Calculated properties

a free-standing (011) film of 8 cation layers cut from polar orthorhombic (Pca21) HfO2, polar axis c, at +1.5% biaxial strain, with 1 × (OH⁻ added on the positive face and H⁺ added on the negative face) per 38 Å² cell | r2SCAN+rVV10 (remark: not checked against measurements) | in-plane stress along the 5.30 Å cell edge in the bulk crystal at the same strain (tensile positive) 6.23 GPa | in-plane stress σ orthogonal to the 5.30 Å cell vector (bulk reference at the same strain, + tensile, − compressive) 5.34 GPa | in-plane shear stress along the 5.30 Å cell axis (absolute value, bulk reference at the same strain) 0.01 GPa | tensile surface stress along the 5.30 Å in-plane lattice vector (compression negative) -0.36 N/m | surface stress σ$_{s}$ perpendicular to the 5.30 Å cell vector (negative if compressive) 3.77 N/m | absolute value of the shear surface stress τ$_{xy}$ with x parallel to the 5.30 Å lattice vector 0.04 N/m